triclinic Gd2Ge2O7 (P1)
functional: DFT-r2SCAN
remark: the magnetic order is undecided
net magnetic moment: 0.00 μB/atom

BaMgFe4O7 (Cc)
functional: DFT-HSE06
net magnetic moment: 0.62 μB/atom

Ni2SnP (Pnma)
functional: DFT-r2SCAN
net magnetic moment: 0.00 μB/atom

TiNb2C3 (C2/m)
functional: DFT-r2SCAN
net magnetic moment: 0.00 μB/atom

orthorhombic Ca2CdAs2 (Cmc21)
functional: HSE06+D3
net magnetic moment: 0.00 μB/atom

tetragonal PdInSb (P42/mmc)
functional: r2SCAN+rVV10
net magnetic moment: 0.00 μB/atom

monoclinic (NH4)2(HSO4)(H2PO4) (P21)
functional: r2SCAN+rVV10
net magnetic moment: 0.00 μB/atom

orthorhombic Sc6Au5Cd (Cmmm)
functional: DFT-r2SCAN
net magnetic moment: 0.00 μB/atom

tetragonal ZrOS (P4/nmm)
functional: DFT-r2SCAN
net magnetic moment: 0.00 μB/atom

tetragonal SrSi3 (I4/mmm)
functional: DFT-r2SCAN
net magnetic moment: 0.00 μB/atom

monoclinic KV3Se3 (P21/m)
functional: DFT-r2SCAN
remark: the magnetic order is undecided
net magnetic moment: 0.00 μB/atom

CaRh (Cmcm)
functional: DFT-r2SCAN
remark: the magnetic order is undecided
net magnetic moment: 0.00 μB/atom

tetragonal DyPd15Sn4 (P4/mmm)
functional: DFT-r2SCAN
remark: 4f moments left out
net magnetic moment: 0.00 μB/atom

beta-ZrNiH (Cmcm)
functional: DFT-r2SCAN
net magnetic moment: 0.00 μB/atom

orthorhombic Ca2SnS4 (Pnma)
functional: r2SCAN+rVV10
net magnetic moment: 0.00 μB/atom

orthorhombic ScZr2N2 (Immm)
functional: DFT-r2SCAN
net magnetic moment: 0.00 μB/atom

cubic Zn8Te7S (F-43m)
functional: r2SCAN+rVV10
net magnetic moment: 0.00 μB/atom

rhombohedral BaAl2Sb2O7 (R32)
functional: DFT-r2SCAN
net magnetic moment: 0.00 μB/atom

hexagonal NbCrGe (P-62m)
functional: DFT-PBEsol
net magnetic moment: 0.00 μB/atom

Hf4CO (P21/c)
functional: DFT-r2SCAN
net magnetic moment: 0.00 μB/atom

orthorhombic Hf2ZrN4 (Cmcm)
functional: DFT-HSE06
net magnetic moment: 0.00 μB/atom

alpha-LiMgN (F-43m)
functional: DFT-r2SCAN
net magnetic moment: 0.00 μB/atom

LiH3As2O7 (P-1)
functional: DFT-r2SCAN
net magnetic moment: 0.00 μB/atom

cubic Ca3Pd20Ge6 (Fm-3m)
functional: DFT-r2SCAN
net magnetic moment: 0.00 μB/atom